DFT results

glassy aluminum yttrium silicon oxynitride (Al₀.₃₈Y₀.₃₂Si₀.₃O₁.₃₄₈N₀.₂₀₁) / r²SCAN+rVV10 (remark: a learned potential made the glass) / harmonic specific heat at 500 K 0.744 J/g·K / harmonic specific heat at 600 K 0.782 J/g·K
glassy Te₀.₅₆S₀.₃₁As₀.₁₃ / r²SCAN+rVV10 (remark: a learned potential made the glass) / harmonic specific heat at 500 K 0.268 J/g·K / harmonic specific heat at 600 K 0.270 J/g·K
melt-quenched amorphous Ni₀.₈₃B₀.₁₇ / r2SCAN (remark: a learned potential made the glass) / harmonic specific heat at 500 K 0.469 J/g·K / harmonic specific heat at 600 K 0.476 J/g·K
glassy silicon-hydrogen (88 at.% Si and 12 at.% H, mass density 2.258 g cm⁻³) / r²SCAN+rVV10 (remark: a learned potential made the glass) / harmonic specific heat at 100 K 0.302 J/g·K / harmonic specific heat at 150 K 0.470 J/g·K / harmonic specific heat at 200 K 0.600 J/g·K / harmonic specific heat at 250 K 0.693 J/g·K / harmonic specific heat at 300 K 0.757 J/g·K / harmonic specific heat at 400 K 0.836 J/g·K
melt-quenched amorphous Zr₀.₆₃Ti₀.₂₇Al₀.₁ / r2SCAN (remark: a learned potential made the glass) / harmonic specific heat at 500 K 0.334 J/g·K / harmonic specific heat at 600 K 0.337 J/g·K
amorphous Fe81B14Si5 / r2SCAN (remark: a learned potential made the glass) / harmonic specific heat at 100 K 0.236 J/g·K / harmonic specific heat at 150 K 0.335 J/g·K / harmonic specific heat at 200 K 0.393 J/g·K / harmonic specific heat at 250 K 0.428 J/g·K / harmonic specific heat at 300 K 0.451 J/g·K / harmonic specific heat at 400 K 0.477 J/g·K
glassy hafnium aluminum oxynitride (Hf₀.₉Al₀.₁O₀.₇₈N₀.₇₈) / r²SCAN+rVV10 (remark: a learned potential made the glass) / harmonic specific heat at 500 K 0.303 J/g·K / harmonic specific heat at 600 K 0.314 J/g·K
amorphous As40Te42Se18 / r²SCAN+rVV10 (remark: a learned potential made the glass) / harmonic specific heat at 500 K 0.252 J/g·K / harmonic specific heat at 600 K 0.253 J/g·K
glassy Ge₀.₄₇Se₀.₃₄In₀.₁₉ / r²SCAN+rVV10 (remark: a learned potential made the glass) / harmonic specific heat at 500 K 0.296 J/g·K / harmonic specific heat at 600 K 0.298 J/g·K
melt-quenched amorphous Co₀.₇B₀.₂₃C₀.₀₇ / r2SCAN (remark: a learned potential made the glass) / harmonic specific heat at 100 K 0.217 J/g·K / harmonic specific heat at 150 K 0.319 J/g·K / harmonic specific heat at 200 K 0.386 J/g·K / harmonic specific heat at 250 K 0.431 J/g·K / harmonic specific heat at 300 K 0.462 J/g·K / harmonic specific heat at 400 K 0.499 J/g·K
glassy Se₀.₅₁As₀.₂₂Ge₀.₂₁S₀.₀₆ / r²SCAN+rVV10 (remark: a learned potential made the glass) / harmonic specific heat at 500 K 0.330 J/g·K / harmonic specific heat at 600 K 0.332 J/g·K
glassy As-Te-Ge-Sb (30 at.% Te, 20 at.% Ge and 20 at.% Sb, balance As) / r²SCAN+rVV10 (remark: a learned potential made the glass) / harmonic specific heat at 500 K 0.247 J/g·K / harmonic specific heat at 600 K 0.248 J/g·K
glassy B₀.₇Na₀.₃O₁.₂ / r²SCAN+rVV10 (remark: a learned potential made the glass) / harmonic specific heat at 500 K 1.22 J/g·K / harmonic specific heat at 600 K 1.31 J/g·K
glassy S₀.₃₄Se₀.₃₃Ge₀.₂₅Si₀.₀₈ / r²SCAN+rVV10 (remark: a learned potential made the glass) / harmonic specific heat at 100 K 0.242 J/g·K / harmonic specific heat at 150 K 0.308 J/g·K / harmonic specific heat at 200 K 0.348 J/g·K / harmonic specific heat at 250 K 0.373 J/g·K / harmonic specific heat at 300 K 0.389 J/g·K / harmonic specific heat at 400 K 0.407 J/g·K
glassy Sn₀.₅₆Al₀.₃₉In₀.₀₅O₁.₇₈ / r²SCAN+rVV10 (remark: a learned potential made the glass) / harmonic specific heat at 100 K 0.163 J/g·K / harmonic specific heat at 150 K 0.258 J/g·K / harmonic specific heat at 200 K 0.337 J/g·K / harmonic specific heat at 250 K 0.399 J/g·K / harmonic specific heat at 300 K 0.446 J/g·K / harmonic specific heat at 400 K 0.507 J/g·K
glassy Hf₀.₆₉Si₀.₃₁Ox / r²SCAN+rVV10 (remark: a learned potential made the glass) / harmonic specific heat at 100 K 0.132 J/g·K / harmonic specific heat at 150 K 0.197 J/g·K / harmonic specific heat at 200 K 0.249 J/g·K / harmonic specific heat at 250 K 0.290 J/g·K / harmonic specific heat at 300 K 0.322 J/g·K / harmonic specific heat at 400 K 0.365 J/g·K